Calculated properties

Calculations on RhCuAl$_2$(111) surface (space group Cmme) with r2SCAN+rVV10 yield a surface energy of 2.12 J m⁻².
Calculations on the (001) surface of Ag5Au2In5(SO4)12 (space group P-1) with r2SCAN yield a surface energy of 0.32 J m⁻².
With r2SCAN+U, we obtain for CaCu$_3$O$_4$(211) surface (space group Pm$\bar{3}$n) a surface energy of 1.23 J m⁻².
With r2SCAN, we obtain for La$_2$TiRuO$_6$(100) surface (space group P2$_1$/c) a surface energy of 1.43 J m⁻².
Calculations on ZrTi$_8$O$_6$(102) surface (space group P2/m) with r2SCAN yield a surface energy of 1.66 J m⁻².
Calculations on CaGe$_4$O$_9$(02$\bar{2}$1) surface (space group P321) with r2SCAN yield a surface energy of 1.09 J m⁻².
Calculations on Sc$_2$WO$_6$(30$\bar{3}$2) surface (space group P321) with r2SCAN yield a surface energy of 1.18 J m⁻².
With r2SCAN, we obtain for K$_3$LuF$_6$(312) surface (space group Ia$\bar{3}$) a surface energy of 0.47 J m⁻².
Calculations on Hf$_6$N(11$\bar{2}$3) surface (space group R$\bar{3}$) with r2SCAN yield a surface energy of 2.16 J m⁻².
With r2SCAN, we obtain for the (103) surface of Pd2Cu8AgAu13 (space group P4mm) a surface energy of 1.14 J m⁻².
Calculations on the (210) surface of Cs4Li4CrMo3O16 (space group P-43m) (no spin) with r2SCAN+rVV10 (remark: perhaps lowered by a distortion) yield a surface energy of 0.51 J m⁻².
With r2SCAN+rVV10, we obtain for B$_2$SO$_6$(001) surface (space group Ibam) a surface energy of 0.28 J m⁻².
Calculations on IrSiP(111) surface (space group Pmn2$_1$) with r2SCAN (remark: may be polar) yield a surface energy of 1.71 J m⁻².
With r2SCAN+rVV10, we obtain for Sc$_2$Zr$_5$S$_{13}$($\bar{1}$11) surface (space group P$\bar{1}$) a surface energy of 0.53 J m⁻².
Calculations on the (1-10) surface of Li12PtMo5O24 (space group P1) with r2SCAN (remark: may be polar) yield a surface energy of 0.44 J m⁻².
With r2SCAN, we obtain for LiAlTi$_2$O$_6$(2$\bar{1}$$\bar{1}$6) surface (space group R3) (remark: may be polar) a surface energy of 1.49 J m⁻².
Calculations on CrSi$_{11}$O$_{25}$(1$\bar{1}$0) surface (space group P1) (no spin) with r2SCAN (remark: may be polar) yield a surface energy of 0.94 J m⁻².
Calculations on Ba$_2$Si$_2$Te(110) surface (space group Fd$\bar{3}$m) with r2SCAN (remark: perhaps lowered by a distortion) yield a surface energy of 0.38 J m⁻².
With r2SCAN, we obtain for CaIrGe$_3$(211) surface (space group Pm$\bar{3}$n) a surface energy of 1.07 J m⁻².
Calculations on the (102) surface of ZnAl2GeAs4 (space group I-42m) with r2SCAN yield a surface energy of 0.80 J m⁻².
Calculations on the (100) surface of NaCuS2 (space group C2/m) with r2SCAN yield a surface energy of 0.33 J m⁻².
With r2SCAN, we obtain for Ti$_2$MnFe(221) surface (space group Fm$\bar{3}$m) a surface energy of 2.08 J m⁻².
With r2SCAN+rVV10, we obtain for Al$_3$SbTe$_6$(30$\bar{3}$1) surface (space group P$\bar{3}$1c) a surface energy of 0.27 J m⁻².
Calculations on Os$_4$ZnAl$_6$Si(130) surface (space group P2) with r2SCAN (remark: may be polar) yield a surface energy of 2.16 J m⁻².